First-principles data

Q: What does MACE-MPA-0 (machine-learned potential) give for orthorhombic CoNiCu (No. 44)?
A: The frequency of the lowest Γ-point optical mode (negative values denote imaginary frequencies) is 160.4 cm⁻¹.

Q: What does PBEsol give for tetragonal TiHfAu (No. 129)?
A: The frequency of the lowest Γ-point optical mode (negative values denote imaginary frequencies) is 78.66 cm⁻¹, the phonon-limited basal-plane resistivity at 300 K is 57.27 uOhm cm, the ρph(300 K) along c is 140.4 uOhm cm, the electron-phonon coupling constant λ is 0.994 and the electron mean free path at 300 K is 1.793 nm.

Q: What does HSE06 give for cubic YNi₄In (No. 216)?
A: The frequency of the lowest Γ-point optical mode (negative values denote imaginary frequencies) is 112.7 cm⁻¹.

Q: What does r2SCAN give for ZnPbAsSb (Cc) (on the lattice of ZnSnAsSb)?
A: The frequency of the lowest Γ-point optical mode (negative values denote imaginary frequencies) is 37.35 cm⁻¹.

Q: What does HSE06 give for Ir2PdGa3 (P4/mmm) (+3% shear strain between [100] and [001])?
A: The frequency of the lowest Γ-point optical mode (negative values denote imaginary frequencies) is 44.16 cm⁻¹.

Q: What does PET-OMAD-S (machine-learned potential) give for cubic RbTaF₃ (No. 221) ((001) plane strained biaxially by -0.75%)?
A: The frequency of the lowest Γ-point optical mode (negative values denote imaginary frequencies) is 68.82 cm⁻¹.

Q: What does SOGGA11 give for cubic Fr₂YInI₆ (No. 225)?
A: The frequency of the lowest Γ-point optical mode (negative values denote imaginary frequencies) is -54.41 cm⁻¹, the average ε∞ is 2.869, the directionally averaged long-wavelength refractive index is 1.694 and the birefringence Δn (ne − no) is 0.000.

Q: What does SevenNet-0 (machine-learned potential) give for tetragonal WMoSn (No. 139) (remark: doubtful: it relaxed to a cell whose proportions differ from the given one's by over 8%)?
A: The frequency of the lowest Γ-point optical mode (negative values denote imaginary frequencies) is -25.88 cm⁻¹.